* dimerized Si0.5Ge0.5(100) (2×1) with one Cl at each end of every dimer, after O adsorption at an areal density of 6.5 atoms per nm², A = 1.23 nm² per surface cell: RPBE//r²SCAN+rVV10 (remark: a rebuilt layer, which a real surface needn't reach; one random arrangement of the alloy; r2SCAN+rVV10 missed its lab check on level shifts) shift of the vacuum level from the unmodified surface (against the potential deep in the slab) -0.21 eV
* low-quartz SiO2(0001), initially bare with surface Si-O-Si linkages, after 1.4 O per square nanometer are each substituted with 2 Cl, A = 1.44 nm² per surface cell: HSE06//r²SCAN+rVV10 (remark: a rebuilt layer, which a real surface needn't reach) shift of the vacuum level from the unmodified surface (against the potential deep in the slab) 0.05 eV
* initially bare a-HfO2 with 7.5 HF adsorbed per nm², A = 1.20 nm² per surface cell: r²SCAN+rVV10 (remark: a rebuilt layer, which a real surface needn't reach; one patch of a glass that a learned potential made) shift of the vacuum level from the unmodified surface (against the potential deep in the slab) 0.39 eV
* hydroxylated anatase TiO2(001) (4.7 terminal OH nm⁻²) after exchange of 0.8 OH nm⁻² for Cl, A = 1.28 nm² per surface cell: RPBE//r²SCAN+rVV10 (remark: a rebuilt layer, which a real surface needn't reach) shift of the vacuum level from the unmodified surface (against the potential deep in the slab) 0.29 eV
* 1L MoS2, oxygen-for-sulfur substitution, 8.6 atoms/nm², A = 1.40 nm² per surface cell: r²SCAN+rVV10 shift of the vacuum level from the unmodified surface (against the potential deep in the slab) 1.04 eV
* H-covered bixbyite In2O3(111) (13.5 H/nm², initially bare), A = 1.78 nm² per surface cell: HSE06//r²SCAN+rVV10 (remark: a rebuilt layer, which a real surface needn't reach; electrons probably enter the slab's conduction band, so it's sensitive to the cell and method; its electronic state is in doubt) shift of the vacuum level from the unmodified surface (against the potential deep in the slab) -0.63 eV
* initially bare amorphous Al2O3, after adsorbing 7.2 HF per nm², 1.11 nm² cell: RPBE//r²SCAN+rVV10 (remark: a rebuilt layer, which a real surface needn't reach; one patch of a glass that a learned potential made) shift of the vacuum level from the unmodified surface (against the potential deep in the slab) 0.57 eV
* hydroxylated monoclinic ZrO2(-111) with 4.5 μ-OH per nm², after adsorbing 6.0 HF/nm², A = 1.33 nm² per surface cell: RPBE//r²SCAN+rVV10 (remark: a rebuilt layer, which a real surface needn't reach) shift of the vacuum level from the unmodified surface (against the potential deep in the slab) 0.25 eV
* initially bare a-InGaZnO4 with 1.7 HF adsorbed per nm², A = 1.16 nm² per surface cell: RPBE//r²SCAN+rVV10 (remark: a rebuilt layer, which a real surface needn't reach; one patch of a glass that a learned potential made) shift of the vacuum level from the unmodified surface (against the potential deep in the slab) -0.46 eV
* Si(100) 2×1 with both atoms of every dimer bearing one H, and Br in place of 3.4 H per nm², A = 1.18 nm² per surface cell: rev-vdW-DF2//r²SCAN+rVV10 (remark: r2SCAN+rVV10 missed its lab check on level shifts) shift of the vacuum level from the unmodified surface (against the potential deep in the slab) 0.60 eV
* initially bare GaN(10-10) surface at HCl coverage of 4.1 nm⁻², A = 0.99 nm² per surface cell: r²SCAN+rVV10 shift of the vacuum level from the unmodified surface (against the potential deep in the slab) 1.33 eV
* a rearranged form of amorphous Ta2O5 with OH, after adsorbing 3.1 HF per nm², 1.27 nm² cell: rev-vdW-DF2//r²SCAN+rVV10 (remark: one patch of a glass that a learned potential made) shift of the vacuum level from the unmodified surface (against the potential deep in the slab) 0.40 eV
* initially bare Ge(100), with buckled dimers (p(2×2)), after adsorbing 6.3 Cl per nm², 1.28 nm² cell: rev-vdW-DF2//r²SCAN+rVV10 (remark: r2SCAN+rVV10 missed its lab check on level shifts) shift of the vacuum level from the unmodified surface (against the potential deep in the slab) 1.42 eV
* initially bare AlN(10-10) surface at HBr coverage of 9.7 nm⁻², A = 0.93 nm² per surface cell: HSE06//r²SCAN+rVV10 (remark: a rebuilt layer, which a real surface needn't reach) shift of the vacuum level from the unmodified surface (against the potential deep in the slab) 2.92 eV
* β-Si3N4(10-10) after N → 3 F substitution at 2.3 sites/nm² on the clean surface, A = 1.32 nm² per surface cell: rev-vdW-DF2//r²SCAN+rVV10 (remark: a rebuilt layer, which a real surface needn't reach) shift of the vacuum level from the unmodified surface (against the potential deep in the slab) 0.84 eV
* initially clean MgO(100) with 5.7 nm⁻² of O replaced, each by 2 Cl, A = 1.41 nm² per surface cell: r²SCAN+rVV10 (remark: a rebuilt layer, which a real surface needn't reach) shift of the vacuum level from the unmodified surface (against the potential deep in the slab) 1.90 eV
* fluorinated rutile SnO2 (110) facet (initially 4.7 bridging and 4.7 terminal F/nm²) at a surface uptake of 4.7 HF/nm², A = 1.29 nm² per surface cell: r²SCAN+rVV10 (remark: a rebuilt layer, which a real surface needn't reach; sensitive to the slab's thickness) shift of the vacuum level from the unmodified surface (against the potential deep in the slab) -0.32 eV
* H/ZnO(10-10) (wurtzite, 8.9 H nm⁻² on the clean surface), A = 1.34 nm² per surface cell: RPBE//r²SCAN+rVV10 shift of the vacuum level from the unmodified surface (against the potential deep in the slab) 0.58 eV
* 4H-SiC(0001), with one H on each top Si atom, after adsorbing 12.2 O per nm², 0.98 nm² cell: RPBE//r²SCAN+rVV10 (remark: a rebuilt layer, which a real surface needn't reach; on the hexagonally stacked one of this polytype's two terraces; r2SCAN+rVV10 missed its lab check on level shifts) shift of the vacuum level from the unmodified surface (against the potential deep in the slab) -2.26 eV
* initially unpassivated, dimerized diamond (100) in the symmetric (2×1) structure, after adsorbing 1.0 oxygen atoms per nm², A = 1.01 nm² per surface cell: rev-vdW-DF2//r²SCAN+rVV10 (remark: r2SCAN+rVV10 missed its lab check on level shifts; r2SCAN+rVV10's magnetism here may be an artefact) shift of the vacuum level from the unmodified surface (against the potential deep in the slab) 0.11 eV
* a rearranged form of bare β-Ga2O3(010), after adsorbing 7.3 HF per nm², 1.37 nm² cell: r²SCAN+rVV10 (remark: a rebuilt layer, which a real surface needn't reach) shift of the vacuum level from the unmodified surface (against the potential deep in the slab) 0.18 eV
* a rearranged form of hydroxylated hexagonal La2O3(0001), with OH, after replacing 2.5 OH per nm² by Cl, 1.20 nm² cell: rev-vdW-DF2//r²SCAN+rVV10 shift of the vacuum level from the unmodified surface (against the potential deep in the slab) 1.21 eV